Simulation summary

| compound | symmetry | method | bulk modulus B [GPa] |
|---|---|---|---|
| FeCo2SnN | P4/mmm, no. 123 | r²SCAN | 185 |
| Ta3V3B4 | Amm2, no. 38 | r²SCAN | 273 |
| Ba2SrWO6 | P21/c | r²SCAN | 113 |
| Cu3Au-type Pt3Sn | - | r²SCAN | 222 |
| Ca6TiO8 | Fm-3m | r²SCAN | 115 |
| laurionite-type lead hydroxide bromide | - | r²SCAN | 30 |
| YScAgAl | F-43m, no. 216 | r²SCAN | 76 |
| Zr8O2N3 | C2/m, no. 12 | r²SCAN | 187 |
| MgNiAu2O6 | C2/c, no. 15 | r²SCAN+U | 123 |
| Sc2ZrZn3 | P-3m1, no. 164 | r²SCAN | 91 |
| Mg14MnBi | P-6m2, no. 187 | r²SCAN | 41 |
| SrRhGa5 | P4/mmm | r²SCAN | 69 |